compound, case, theory, remark, dissociation energy at 0 K [eV]
the gas-phase dissociation ZnCl2(NCMe)⁺ → ZnCl(NCMe)⁺ + Cl, NCMe: acetonitrile, ωB97M-V//ωB97X-D3(BJ), not checked against measurements, 0.80
gas-phase dissociation EtCp⁺ → C7H8 (SMILES CCC1=CC=C[C]1) + H⁺, parent molecule: ethylcyclopentadienyl radical, ωB97M-V//ωB97X-D3(BJ), not checked against measurements; a ground state's spin is unsure, 10.43